bilayer of HfSSe (S-Hf-Se from the bottom) on HfSSe (Se-Hf-S from the bottom) in AcB CbA stacking, stacking listed bottom to top, anions in uppercase
functional: DFT-LDA
remark: not checked against measurements
interlayer gap Δz between the interfacial atomic planes: 2.995 Å
wavenumber of the rigid-layer shear mode: 7.1 1/cm
layer-breathing mode (LBM) frequency for rigid layers: 27.7 1/cm

pair of Ga2Te3 monolayers isostructural with α-In2Se3 and stacked fourfold side to fourfold side as AcBbA (lower) and BcCaB (upper), stacking listed bottom to top, anions in uppercase
functional: r2SCAN+rVV10
remark: not checked against measurements; a layer's own planes slip at some shifts, so it may keep its form only by symmetry
interlayer gap Δz between the interfacial atomic planes: 3.530 Å
out-of-plane potential difference (top minus bottom, in vacuum): -37.6 mV
wavenumber of the rigid-layer shear mode: 10.6 1/cm
layer-breathing mode (LBM) frequency for rigid layers: 18.4 1/cm
mean on-site electrostatic potential of the top layer with respect to that of the bottom layer: -39.7 mV
transferred electron density Δn (bottom layer → top layer): 1.13 ×10¹² cm⁻²

bilayer of GaSe-type Ga2SeTe (Se-Ga-Ga-Te from the bottom) on SnSe2 in AbC AccA stacking, site order bottom to top, uppercase = anion, coherently strained layers
functional: optB86b-vdW
remark: not checked against measurements; rough, as the gap is nearly or fully closed; sensitive to the choice of valence shells
interlayer gap Δz between the interfacial atomic planes: 3.090 Å

vertically stacked bilayer of PtSSe over SnS2 (PtSSe ordered Se-Pt-S from below) in AbC AbC stacking, site order bottom to top, uppercase = anion, coherently strained layers
functional: rev-vdW-DF2
remark: not checked against measurements; sensitive to the choice of valence shells
interlayer gap Δz between the interfacial atomic planes: 2.892 Å

pair of parallel-oriented MoSi2N4 septuple layers stacked AbBcBbA BcCaCcB from bottom to top, at 1 GPa vertical pressure, sites listed from the bottom up, capitals for anions
functional: optB86b-vdW
remark: not checked against measurements
interlayer gap Δz between the interfacial atomic planes: 2.896 Å
out-of-plane potential difference (top minus bottom, in vacuum): 170.3 mV
wavenumber of the rigid-layer shear mode: 20.1 1/cm
layer-breathing mode (LBM) frequency for rigid layers: 38.3 1/cm
mean on-site electrostatic potential of the top layer with respect to that of the bottom layer: 165.9 mV

bilayer of GaSe-type GaInTe2 (Te-Ga-In-Te from the bottom) in AbbA BaaB stacking, stacking listed bottom to top, anions in uppercase
functional: rev-vdW-DF2
remark: not checked against measurements; sensitive to the choice of valence shells
interlayer gap Δz between the interfacial atomic planes: 3.365 Å

a parallel bilayer of CdCl2 on GaSe in AbbA BcA stacking, sites lettered from the bottom, anions in capitals, strained to a common lattice
functional: rev-vdW-DF2
remark: not checked against measurements; sensitive to the choice of valence shells
interlayer gap Δz between the interfacial atomic planes: 3.129 Å

bilayer of α-In2Se3-type In2Te3 (fourfold side up) on α-In2Se3-type In2Te3 (fourfold side down) in AbBcA AcBbA stacking, stacking listed bottom to top, anions in uppercase
functional: rev-vdW-DF2
remark: not checked against measurements; a layer's own planes slip at some shifts, so it may keep its form only by symmetry; sensitive to the choice of valence shells
interlayer gap Δz between the interfacial atomic planes: 4.076 Å

bilayer of PtSSe (S-Pt-Se from the bottom) on PtSSe (Se-Pt-S from the bottom) in AcB CbA stacking, stacking listed bottom to top, anions in uppercase
functional: rev-vdW-DF2
remark: not checked against measurements; sensitive to the choice of valence shells
interlayer gap Δz between the interfacial atomic planes: 2.942 Å

an antiparallel bilayer of MoGe2N4 in AbBcBbA BaAcAaB stacking, sites lettered from the bottom, anions in capitals
functional: optB86b-vdW
remark: not checked against measurements
interlayer gap Δz between the interfacial atomic planes: 2.776 Å
wavenumber of the rigid-layer shear mode: 21.4 1/cm
layer-breathing mode (LBM) frequency for rigid layers: 30.1 1/cm

AbA BcB-stacked Janus bilayer WSSe (Se-W-S/S-W-Se), -2% equibiaxial strain, bottom-up stacking notation, uppercase anions
functional: r2SCAN+rVV10
remark: not checked against measurements
interlayer gap Δz between the interfacial atomic planes: 3.121 Å
out-of-plane potential difference (top minus bottom, in vacuum): -58.1 mV
wavenumber of the rigid-layer shear mode: 15.3 1/cm
layer-breathing mode (LBM) frequency for rigid layers: 26.8 1/cm
energy spacing between the highest and second-highest valence bands at K: 62 meV
mean on-site electrostatic potential of the top layer with respect to that of the bottom layer: -57.1 mV

a bilayer of BiTeCl (Te-Bi-Cl from the bottom) in AbC AcB stacking, sites lettered from the bottom, anions in capitals
functional: r2SCAN+rVV10
interlayer gap Δz between the interfacial atomic planes: 3.088 Å
wavenumber of the rigid-layer shear mode: 12.3 1/cm
layer-breathing mode (LBM) frequency for rigid layers: 22.7 1/cm

bilayer of MoSiGeN4 (N-Si-N-Mo-N-Ge-N from the bottom) in AbBcBbA BaAcAaB stacking, stacking listed bottom to top, anions in uppercase
functional: DFT-LDA
remark: not checked against measurements
interlayer gap Δz between the interfacial atomic planes: 2.777 Å
out-of-plane potential difference (top minus bottom, in vacuum): -1132.6 mV
wavenumber of the rigid-layer shear mode: 24.1 1/cm
layer-breathing mode (LBM) frequency for rigid layers: 30.4 1/cm

bilayer of H-MoSTe (Te-Mo-S from the bottom) on MoSe2 in AbA BcB stacking, site order bottom to top, uppercase = anion, coherently strained layers
functional: r2SCAN+rVV10
remark: not checked against measurements
interlayer gap Δz between the interfacial atomic planes: 3.504 Å
out-of-plane potential difference (top minus bottom, in vacuum): -1431.1 mV
wavenumber of the rigid-layer shear mode: 14.3 1/cm
layer-breathing mode (LBM) frequency for rigid layers: 27.6 1/cm
transferred electron density Δn (bottom layer → top layer): -3.59 ×10¹² cm⁻²

AbbA BaC-stacked HfSSe/GaSe heterobilayer with HfSSe on top, ordered S-Hf-Se from the bottom, site order bottom to top, uppercase = anion, coherently strained layers
functional: rev-vdW-DF2
remark: not checked against measurements; sensitive to the choice of valence shells
interlayer gap Δz between the interfacial atomic planes: 3.163 Å

a bilayer of H-MoSTe (S-Mo-Te from the bottom) in AbA CaC stacking, sites lettered from the bottom, anions in capitals
functional: r2SCAN+rVV10
remark: rough, as the gap is nearly or fully closed
interlayer gap Δz between the interfacial atomic planes: 3.368 Å
wavenumber of the rigid-layer shear mode: 14.3 1/cm
layer-breathing mode (LBM) frequency for rigid layers: 28.7 1/cm